1. CsCl-type RuSi, Sb-on-Si substitution, on 1 of 16 sublattice sites: r2SCAN meta-GGA lattice constant a 2.938 Å, mean distance from the doped site to its 8 nearest neighbours 2.608 Å, change in volume per atom 2.551 %
2. tetragonal MoNiTi4 (P4/mmm, tetragonal): r2SCAN meta-GGA lattice constant a 3.114 Å, lattice constant c 9.473 Å, density 6.255 g/cm³, mean distance to the nearest neighbour 2.659 Å, mean distance from Ti to its 14 nearest neighbours 2.899 Å
3. tetragonal Nb2Pd9Sb (P4/mmm, tetragonal): r2SCAN meta-GGA lattice constant a 3.959 Å, lattice constant c 12.03 Å
4. MgCdZn2Se4 (I-42m), Br substituting for Se, 1 in 16: r2SCAN meta-GGA lattice constant a 5.876 Å, lattice constant c 11.86 Å, mean distance from the doped site to its 4 nearest neighbours 2.776 Å, change in volume per atom 2.222 %
5. monoclinic ordered HfSe1.5Te0.5 (C2/m, monoclinic), Sb-on-Te substitution, on 1 of 4 sublattice sites: r2SCAN+D3(BJ) lattice constant a 26.59 Å, lattice constant b 3.761 Å, lattice constant c 6.572 Å, mean distance from the doped site to its 3 nearest neighbours 2.874 Å, change in volume per atom -1.077 %
6. orthorhombic Cu2Se2SnTe2Zn (Fmm2, orthorhombic): r2SCAN meta-GGA lattice constant a 8.318 Å, lattice constant b 8.416 Å, lattice constant c 11.81 Å
7. corundum-type O3V2 (R-3c, rhombohedral), Zr-on-vanadium substitution, on 1 of 16 sublattice sites: r2SCAN meta-GGA lattice constant a 5.022 Å, lattice constant c 14.04 Å, mean distance from the doped site to its 6 nearest neighbours 2.097 Å, change in volume per atom 2.160 %
8. Zr2Ta4C5Si (Pm): r2SCAN meta-GGA lattice constant a 5.624 Å, lattice constant b 3.209 Å, lattice constant c 8.642 Å
9. trigonal Ge7Sn5 (P3m1, trigonal), Ga-on-Ge substitution (site 1 of 7), on 1 of 21 sublattice sites: r2SCAN meta-GGA lattice constant a 4.252 Å, lattice constant c 21.32 Å, mean distance from the doped site to its 4 nearest neighbours 2.536 Å, change in volume per atom -0.107 %
10. fcc Ir, substitutional Pt, on 1 of 27 sublattice sites: DFT (PBEsol) lattice constant a 3.836 Å, mean distance from the doped site to its 12 nearest neighbours 2.733 Å, change in volume per atom 0.254 %
11. Ge5Si3C6 (Cm), Al substituting for Si (site 3 of 3), 1 in 9: r2SCAN meta-GGA lattice constant a 5.589 Å, lattice constant b 3.227 Å, lattice constant c 19.94 Å, mean distance from the doped site to its 3 nearest neighbours 2.055 Å, change in volume per atom 0.910 %
12. trigonal C3Ga2N3V8 (P-3m1, trigonal), Ta-on-vanadium substitution (next to 3 N), x_Ta = 12.5%: r2SCAN meta-GGA lattice constant a 2.914 Å, lattice constant c 22.78 Å, mean distance from the doped site to its 3 nearest neighbours 2.169 Å, change in volume per atom 2.092 %
13. hexagonal SnTe (P63/mmc, hexagonal): DFT (PBEsol) lattice constant a 4.320 Å, lattice constant c 7.800 Å, density 6.490 g/cm³, mean distance to the nearest neighbour 3.166 Å, shortest distance between two atoms 3.166 Å; vs measured: SnTe (rock salt, Fm-3m): density = 6383 kg/m³ (300 K)
14. tetragonal Ag2AsCuSe4 (I-4, tetragonal), Ge-on-As substitution, on 1 of 5 sublattice sites: r2SCAN meta-GGA lattice constant a 5.951 Å, lattice constant c 10.96 Å, mean distance from the doped site to its 4 nearest neighbours 2.386 Å, change in volume per atom -0.384 %
15. NbMo3Se4Te4 (P3m1): r2SCAN+rVV10 lattice constant a 3.459 Å, lattice constant c 27.13 Å
16. orthorhombic Ir4La2SbSn3 (C222, orthorhombic), Ba-on-La substitution, on 1 of 6 sublattice sites: DFT (PBEsol) lattice constant a 6.366 Å, lattice constant b 6.378 Å, lattice constant c 10.68 Å, mean distance from the doped site to its 16 nearest neighbours 3.494 Å, change in volume per atom 0.879 %
17. L12 Fe3Pt, Au-on-Fe substitution, on 1 of 24 sublattice sites: DFT (PBEsol) lattice constant a 3.691 Å, mean distance from the doped site to its 12 nearest neighbours 2.671 Å, change in volume per atom 1.476 %
18. TaMoS4 (P-6m2), As substituting for S (next to 3 Mo), 1 in 16: r2SCAN+D3(BJ) lattice constant a 3.266 Å, lattice constant c 12.16 Å, mean distance from the doped site to its 3 nearest neighbours 2.533 Å, change in volume per atom 0.341 %
19. tetragonal Cd6MgSe8Zn (I-4m2, tetragonal), As-on-Se substitution (next to 3 Cd and 1 Mg), on 1 of 16 sublattice sites: r2SCAN meta-GGA (remark: doubtful: the k-mesh, or the interpolation on it, may be too coarse) lattice constant a 8.520 Å, lattice constant c 12.22 Å
20. orthorhombic HfMnSi (Pnma, orthorhombic), As-on-Si substitution, x_As = 12.5%: DFT (PBEsol) lattice constant a 6.451 Å, lattice constant b 3.632 Å, lattice constant c 7.509 Å, mean distance from the doped site to its 9 nearest neighbours 2.594 Å, change in volume per atom 0.414 %
21. Rb2NaErF6 (Fm-3m): DFT (PBEsol) lattice constant a 8.824 Å
22. orthorhombic PbSe4Sn3 (Cmmm, orthorhombic), P-on-Se substitution (next to 1 Pb and 5 Sn), on 1 of 16 sublattice sites: r2SCAN meta-GGA lattice constant a 8.469 Å, lattice constant b 12.08 Å, lattice constant c 4.287 Å, mean distance from the doped site to its 6 nearest neighbours 2.864 Å, change in volume per atom -1.523 %
23. trigonal Al4In2P3Sb3 (P3m1, trigonal), Zn-on-In substitution (next to 3 P and 1 Sb), on 1 of 8 sublattice sites: DFT (PBEsol) lattice constant a 4.160 Å, lattice constant c 20.69 Å, mean distance from the doped site to its 4 nearest neighbours 2.458 Å, change in volume per atom -1.532 %
24. InBiTe (Pnma), Sb substituting for Te, 12.5% Sb: r2SCAN meta-GGA lattice constant a 17.29 Å, lattice constant b 4.440 Å, lattice constant c 5.622 Å, mean distance from the doped site to its 3 nearest neighbours 2.836 Å, change in volume per atom -0.357 %
25. orthorhombic Cd2HgTe3 (Pmn21, orthorhombic), In-on-Cd substitution (site 1 of 2), on 1 of 8 sublattice sites: r2SCAN meta-GGA lattice constant a 4.665 Å, lattice constant b 14.02 Å, lattice constant c 6.584 Å, mean distance from the doped site to its 4 nearest neighbours 2.892 Å, change in volume per atom 1.598 %
26. rhombohedral CaN2Sn (R-3m, rhombohedral): r2SCAN meta-GGA lattice constant a 3.314 Å, density 5.903 g/cm³, mean distance to the nearest neighbour 2.312 Å, mean distance from Sn to its 6 nearest neighbours 2.259 Å
27. zircon LuO4V, Ag-on-vanadium substitution, x_Ag = 16.7%: HSE06 hybrid DFT lattice constant a 7.038 Å, lattice constant c 6.311 Å, mean distance from the doped site to its 4 nearest neighbours 1.886 Å, change in volume per atom 1.708 %
28. hexagonal Si3Ti5, Pb-on-Ti substitution (8-fold site), on 1 of 30 sublattice sites: r2SCAN meta-GGA lattice constant a 7.476 Å, lattice constant c 5.146 Å, mean distance from the doped site to its 8 nearest neighbours 2.743 Å, change in volume per atom 1.512 %
29. ZrTi4Ir (C2/m), Mo substituting for Ti (13-fold site), 1 in 24: r2SCAN meta-GGA lattice constant a 9.814 Å, lattice constant b 4.511 Å, lattice constant c 5.566 Å, mean distance from the doped site to its 13 nearest neighbours 2.950 Å, change in volume per atom -0.502 %
30. MgHfAl2 (P4/mmm): r2SCAN meta-GGA lattice constant a 4.197 Å, lattice constant c 4.071 Å
31. Ga4Al2AsSb5 (P3m1): r2SCAN meta-GGA lattice constant a 4.303 Å, lattice constant c 21.00 Å
32. V3Cr4 (R-3), Ta substituting for V, 1 in 12: r2SCAN meta-GGA lattice constant a 10.86 Å, lattice constant c 5.023 Å, mean distance from the doped site to its 8 nearest neighbours 2.563 Å, change in volume per atom 1.612 %